| Compound | Symmetry | System | Functional | Remark | Bulk modulus [GPa] | experiment |
|---|---|---|---|---|---|---|
| GaLuO3 | R3 | on the lattice of GaScO3 | DFT (PBEsol) | - | 208 | - |
| antiperovskite Sc3InN | - | - | DFT-LDA | - | 124 | - |
| Ta3Hf2C5 | I4/mmm, No. 139 | - | PET-MAD-S 1.6 (machine-learned potential) | - | 242 | - |
| antifluorite Na2Se | - | - | DFT-LDA | - | 29 | - |
| wurtzite InN | P63mc, No. 186 | - | PBE+D3(BJ) | - | 131 | bulk modulus 139 GPa (wurtzite, X-ray) |
| zinc-blende AlP | F-43m, No. 216 | - | GFN1-xTB (tight binding) | - | 70 | bulk modulus 95 GPa |
| Fe2CoPd | Amm2, No. 38 | - | MACE-MPA-0 (machine-learned potential) | - | 156 | - |
| InBNP | R3m, No. 160 | - | PET-MAD-S 1.6 (machine-learned potential) | - | 136 | - |
| SnCuPF | P4/mmm, No. 123 | - | DFT (PBE) | - | 66 | - |
| Sc3InAl4N8 | R-3m, No. 166 | - | PET-MAD-S 1.6+D3(BJ) (machine-learned potential) | - | 229 | - |
| Al2TaPO8 | P2, No. 3 | - | PET-OMAD-S (machine-learned potential) | - | 236 | - |
| ReMoO6 | P4/mmm, No. 123 | - | CHGNet 0.3.0 (machine-learned potential) | - | 192 | - |
| V5P4Br4 | Cm, No. 8 | - | MACE-MPA-0 (machine-learned potential) | - | 27 | - |
| RuCu2Al | R-3m | - | PET-OMat-S (machine-learned potential) | - | 167 | - |
| PtNi5 | P2/m, No. 10 | - | MEAM (force field) | - | 200 | - |
| cubic RbPbI3 | - | - | DFT (PBE) | - | 15 | - |
| Ni2Pd2GeSi3 | Pm, No. 6 | - | PET-OMat-S (machine-learned potential) | - | 143 | - |
| Li6BSi2 | P-62m, No. 189 | - | PET-OMat-S (machine-learned potential) | - | 50 | - |
| CuPtSb | F-43m, No. 216 | - | SevenNet-l3i5 (machine-learned potential) | - | 126 | - |
| SiSb | Fm-3m, No. 225 | - | DFT (PBEsol) | - | 81 | - |
| InAu3O2 | Pmma, No. 51 | - | DFT (PBE) | - | 51 | - |
| SnGe3S4 | Cm, No. 8 | - | PET-OMAD-S (machine-learned potential) | - | 33 | - |
| CrFeNi2 | Pmmm, No. 47 | - | SevenNet-l3i5 (machine-learned potential) | - | 221 | - |
| MoSnS4 | P-4m2, No. 115 | - | MACE-MPA-0 (machine-learned potential) | doubtful | 78 | - |